With r2SCAN meta-GGA, we obtain for calcium hafnium oxide (CaHf15O31) (P1) a formation enthalpy of -3.73 eV/atom.